[Boltzmann equation in r2SCAN+U] CaCrP2O7 [P-1] (remark: without scattering by spins): ratio of the best direction's lattice thermal conductivity to the worst's at 300 K by the Boltzmann equation in r2SCAN+U = 1.95, lattice thermal conductivity in its worst direction at 300 K by the Boltzmann equation in r2SCAN+U = 1.66 W/(m K), mean lattice thermal conductivity in r2SCAN+U at 300 K = 2.40 W/(m K)
[the Wannier-Mott model (on r2SCAN's masses and permittivity)] PrGeO [R-3m]: binding energy of the exciton by the Wannier-Mott model = 0.0124 eV, radius of the exciton by the Wannier-Mott model = 53.9 Å
[G0W0@r2SCAN, with spin-orbit coupling where it matters, at 300 K] GaCdON [Pca21, No. 29]: density-of-states mass of the holes by G0W0 = 1.89 mₑ
[r2SCAN+rVV10] K2ZnN4H8 [P-1, No. 2]: magnetic moment = 0.0 μB per atom
[DFT-HSE06] MgSr2RaSi2O8 [P-3m1, No. 164]: theoretical least direct gap = 6.66 eV
[r2SCAN, from the optical spectrum] Mn6Si2B [P-62m]: plasma energy of the free electrons = 3.93 eV
[Meep, on r2SCAN] L12 Pt3Mn [Pm-3m, No. 221]: wire-grid extinction ratio at 365 nm = 30.0 dB, wire-grid transmittance at 365 nm = 70 %
[DFT-PBEsol] NbS [P-6m2, No. 187]: bulk modulus = 199 GPa
[DFT-r2SCAN] Co3Fe8(51-1) surface [C2/m, No. 12]: surface energy = 2.7 J/m²
[r2SCAN+rVV10] ZnMg5N4 [Pmmn, No. 59]: bulk modulus = 125 GPa
[DFT-r2SCAN] Hf5O2N5(31-3) surface [C2/m, No. 12]: work function = 2.7 eV
[DFT-HSE06] In3WO7 [Cmcm]: theoretical band gap = 0.0 eV
[DFT-r2SCAN] double perovskite TaScBa2O6: formation energy = -3.5 eV per atom
[r2SCAN+rVV10] Al8SiO14 [Pmc21, No. 26]: volume = 11 Å³ per atom
[Boltzmann equation in r2SCAN] SnPbTeO6 [P-31c, No. 163]: share of the lattice thermal conductivity that is tunnelling between modes at 300 K by the Boltzmann equation in r2SCAN = 5.97 %, ratio of the best direction's lattice thermal conductivity to the worst's at 300 K by the Boltzmann equation in r2SCAN = 2.25, lattice thermal conductivity in its worst direction at 300 K by the Boltzmann equation in r2SCAN = 2.12 W/(m K), mean width of the phonons, as a share of their frequency, at 300 K by the Boltzmann equation in r2SCAN = 1.29 %, mean lattice thermal conductivity in r2SCAN at 300 K = 3.88 W/(m K)
[r2SCAN+rVV10] Sc3BO6(101) surface [Pnma, No. 62]: surface energy = 1.7 J/m²
[DFT-r2SCAN] Be2MgSe3 [Cc, No. 9]: lattice thermal conductivity along a at 300 K by the Boltzmann equation in r2SCAN = 20.01 W/(m K), lattice thermal conductivity along b at 300 K by the Boltzmann equation in r2SCAN = 18.88 W/(m K), lattice thermal conductivity along c at 300 K by the Boltzmann equation in r2SCAN = 19.30 W/(m K), free path beyond which half of the heat is carried at 300 K by the Boltzmann equation in r2SCAN = 151.7 nm, mean lattice thermal conductivity with one isotope of each element at 300 K by the Boltzmann equation in r2SCAN = 21.48 W/(m K), share of the heat-carrying phonons' scattering that is by four-phonon collisions at 300 K by the Boltzmann equation in r2SCAN = 6.6 %
[DFT-r2SCAN] PtFe5 [Cmmm, No. 65]: formation energy = -0.2 eV per atom
[r2SCAN+rVV10] BiCdPt [F-43m, No. 216]: density = 12.35 g/cm³, energy above competing phases = 9 meV/atom, cohesive energy = 3.63 eV/atom, states at Fermi level = 0.33 per eV per atom
[r2SCAN+D4] Bi4GeS4 [P-3m1, No. 164]: magnetic moment = 0.0 μB per atom
[r2SCAN+rVV10] SnMgCu2Te4(211) surface [I-4, No. 82]: surface energy = 0.5 J/m²
[DFT-r2SCAN] Ba3Ge2As4 [P21/c, No. 14]: electronic permittivity by r2SCAN = 10.23
[DFT-r2SCAN] PdAl [P213]: magnetic moment = 0.0 μB per atom
[DFT-r2SCAN] NiLa2P2 [P63/mmc, No. 194]: formation energy = -1.5 eV per atom